- Sn3Ge2Si7 (Cm), neutral tin vacancy (next to 1 Ge, 1 Si and 2 Sn), supercell size: 36 atoms, reference: pure elements: DFT-PBEsol ΔE_f 0.8 eV
- Hf4TaSSe9 (P1), neutral hafnium vacancy (site 2 of 4), supercell size: 30 atoms, reference: pure elements: mBEEF (remark: doubtful: it includes the strain energy of another functional's geometry) ΔE_f 5.2 eV